Crystal, System, Method, Remark, Result
amorphous Ga-Zn-O with Ga:Zn = 1:5, "Zn atom (bonded to 4 O; 3.13 Å from the defect) at interstitial H (charge -1; as a hydroxyl; nearest metals Zn at 2.3 Å, Zn at 2.4 Å, Ga at 2.5 Å, Zn at 2.5 Å and Zn at 2.6 Å)", DFT-r2SCAN, "such values missed their lab check; a learned potential made the glass; it may ionize in a larger cell; metals trap two of the electrons, and in HSE06 such forms are almost never as stable as charge +1; includes a lasting rearrangement of the glass", ⁶⁷Zn C_Q 18.7 MHz; EFG asymmetry parameter η 0.05
gaseous TeO3, name: tellurium trioxide, binary-encounter-Bethe (BEB) theory on Hartree-Fock orbitals with an ωB97M-V threshold, not checked against measurements, maximum total electron ionization cross section σ_max 7.37 Å²; electron impact energy at maximum σ_ion 92 eV
isolated neutral Co–Ir atom pair, "spin treatment: unrestricted, state: lowest found", scalar-relativistic CCSD(T), "less sure, as one determinant describes the pair poorly; unlike r2SCAN's", net number of unpaired spins at a separation of 1.5 Å 2
"methylated amorphous SiO2 (a model of SiOCH), with 2.8 Si-CH3 and 1.4 OH per nm²", "reaction C3H9OSi* + H* → C3H10OSi at a full inhibitor layer of hexamethyldisilazane (bound by SiMe3(NHSiMe3) + H* → SiC3H9* + SiC3H11N; 0.7 per nm²), 1.45 nm² cell", HSE06-D3(BJ)//r²SCAN+rVV10, "r2SCAN+rVV10 missed its lab check on layers' densities and losses; from a constrained structure, not a true saddle; one patch of a glass that a learned potential made; the products lie above the transition state; the saddle may be that of another motion; the slab may have a lower form", activation energy 5.80 eV
CH3C(CH3)NH* → CH3C(CH3)N* + H* on the Al-terminated Al3Ta(110) surface, -, r²SCAN+rVV10//rev-vdW-DF2, not checked against measurements, "reaction energy relative to isolated adsorbed species, without coadsorbate interactions -0.12 eV"
gaseous IrCp(chd), "name: (1,3-cyclohexadiene)(cyclopentadienyl)iridium", ωB97M-V//ωB97X-D3(BJ), -, "ΔE_relax (cation, neutral geometry → cation geometry) -0.53 eV"
amorphous Al2O3 with 7.2 OH/nm², "reaction O-H* + Mo(NMe2)4 → O-Mo(NMe2)3* + HNMe2 (Mo(NMe2)4 = tetrakis(dimethylamido)molybdenum) at a full inhibitor layer of bis(dimethylamino)dimethylsilane (bound by SiMe2(NMe2)2 + H* → SiC4H12N* + C2H7N; 1.8 per nm²), less one molecule per cell,, A = 1.11 nm² per cell", rev-vdW-DF2//r²SCAN+rVV10, not checked against measurements; an unconfirmed saddle; its electronic state is in doubt; one patch of a glass that a learned potential made; the slab has a lower form, activation energy from the adsorbed state 0.54 eV
the aqueous equilibrium [SbF5(OH)]⁻ + HF ⇌ [SbF6]⁻ + H2O, -, ωB97M-V/SMD//B3LYP-D4 with no outer waters, "not checked against measurements, and ωB97M-V/SMD's mean absolute error on binding constants is 8.1 log units", logarithmic equilibrium constant log K at 25 °C 3.0; standard molar Gibbs energy of reaction at 25 °C -17.2 kJ mol⁻¹